Computed values

Task: estimate the HISS result for interstitial H near the interface of HfO2 on Ge(001) (0.2 Å into the amorphous HfO2 from interface 1, the upper (001) face of Ge against HfO2, bonded to 1 O at charge +1, bonded to 1 O at charge -1) (remark: one site in one model; shallow levels aren't counted; includes a wider rearrangement of the stack; the H stays a proton, with its electrons on the stack's own atoms).
Answer: preferred charge state for a Fermi level at the Ge valence-band edge 1 e and stable charge state at the Ge CBM -1 e

Task: estimate the HSE06 result for a regular Ge-Ge bond with an additional F atom near the interface of GeO₂ on Ge(001) after nitridation of the GeO₂ (1.1 Å into the Ge from interface 2) (remark: one site in one model; shallow levels aren't counted; the passivant doesn't stay bonded at the defect).
Answer: preferred charge state for a Fermi level at the Ge valence-band edge 1 e and stable charge state at the Ge CBM -1 e

Q: What does HISS give for a Ge vacancy near the interface of Al2O3 on Ge(001) (4.7 Å into the Ge from interface 1, the upper (001) face of Ge against Al2O3, at a site bonded to 4 Ge) (remark: one site in one model; shallow levels aren't counted)?
A: The preferred charge state for a Fermi level at the Ge valence-band edge is 0.00 e and the stable charge state at the Ge CBM is -3 e.

Task: estimate the r²SCAN result for a Ge vacancy near the interface of pseudomorphic Ge on Si(001) (5.1 Å into the Ge from interface 1, at a site bonded to 4 Ge) (remark: one site in one model; shallow levels aren't counted).
Answer: preferred charge state for a Fermi level at the Ge valence-band edge -1 e and stable charge state at the Ge CBM -2 e